Simulation summary

formula  case  functional  C-H bond length in the transition state (breaking bond) [Å]  TS imaginary mode frequency with a frozen slab (absolute value) [cm-1]  q_ads(TS), net Bader charge [e]  zero-point energy correction to the forward activation energy [eV]
bond scission CH3OH(a) → CH2OH(a) + H(a) on Ru(10-15) with an ethylbenzene adlayer of 1.8 molecules/nm²  1.69 nm² cell, PhEt: ethylbenzene  rev-vdW-DF2  1.46  923  -0.19  -0.17